DFT-HSE06 gives P(N) in Ti2RhN in R-3m, rhombohedral (substituted fraction x = 1/7) a substitution energy of 3.3 eV.
sX-LDA gives Ca2Au2Zn in P4/mbm, tetragonal a density of states within about 0.2 eV of the Fermi level of 0.460 states/eV per atom.
r2SCAN+D3(BJ)-ATM predicts that Sr4HfTi3O11 in Pm, monoclinic (remark: doubtful: it includes the strain energy of another functional's geometry) has an energy of mixing from Sr4Ti4O11 and Sr4Hf4O11 in the Pmm2 structure of 4.866 meV/atom.
HISS+SOC predicts that a (10-10)-oriented NiAs-type magnesium selenide surface (10.0 Å slab) has a calculated band gap of 3.4 eV. Experiment gives bulk MgSe (zinc blende, F-43m) a band gap of 4.05 eV (300 K).
MS-B86bl gives Hg substituting for Al (site 2 of 3) in La2PtCu3Al4 in C222 (1 in 12) a density of states within about 0.4 eV of the Fermi level of 0.634 states/eV per atom.
SevenNet-l3i5 (machine-learned potential) gives potassium fluorohafnate in P-62m, hexagonal a bulk modulus of 50 GPa.
DFT-PBEsol predicts that a (0 1 0)-oriented K2TlBr3 surface in Immm, orthorhombic (9.8 Å slab) has an ionization energy of 5.5 eV.
DFT-r2SCAN gives NaGa5S9 in P1 (close pair) a shortest distance between the two Na atoms of 3.275 Å.